Within r2SCAN on r2SCAN+rVV10 geometries, a free-standing (-111) film of 6 cation layers cut from monoclinic (P21/c) ZrO2 (bare, doped with 1 Mg for Zr and 1 O vacancy per 44 Å² cell, dopants in the outermost cation layer) (remark: the same calculation in r2SCAN+rVV10 missed its lab check) is found to have a ΔE$_{seg}$ from the slab center, negative if favorable of -1.610 eV per Mg.